When a cubic HfO2(111) (distorted by relaxation)/fcc Pd(111) junction is calculated with r²SCAN+rVV10 (remark: it rests on a soft mode; an idealized interface; this method failed its lab check), the relaxed-ion inverse interface capacitance is 1.1 m²/F and the EOT increase with ions allowed to relax is 0.4 Å.
We ran r2SCAN on the CuSe2–Ge(001) interface and found that its interface energy is 0.15 J m⁻².
When V3Si on c-BN(110) is calculated with r2SCAN, the interface energy is 3.35 J m⁻².
When a cubic RuSi(110)/cubic SrCl2(110) junction is calculated with r²SCAN+rVV10, the interfacial work of separation is 0.75 J m⁻², the minimum distance across the interface d_min is 2.30 Å and the interfacial dipole energy is 2.18 eV.
When a cubic C(100)/monoclinic HfZrO4(001) [ferroelectric hafnia (100)] junction is calculated with r²SCAN+rVV10, the interfacial work of separation is 2.91 J m⁻², the minimum distance across the interface d_min is 1.43 Å and the interfacial dipole energy is 1.44 eV.
We ran r²SCAN+rVV10 on In(101) bonded to β-gallia-type Ga2O3(100) (remark: this method failed a lab check: a work of adhesion's change between two substrates) and found that its interfacial work of separation is 0.41 J m⁻², its metal–substrate work of adhesion W_a (not exceeding 2σ_metal) is 0.41 J m⁻² and its Young contact angle θ_Y is 102 °.
When the YPt3–β-Ga2O3(100) interface is calculated with r2SCAN, the interface energy is -0.29 J m⁻².
When a rhombohedral BaTiF6(01-12)/cubic CdS(110) junction is calculated with r²SCAN+rVV10, the interfacial work of separation is 0.36 J m⁻², the minimum distance across the interface d_min is 2.30 Å and the interfacial dipole energy is -0.41 eV.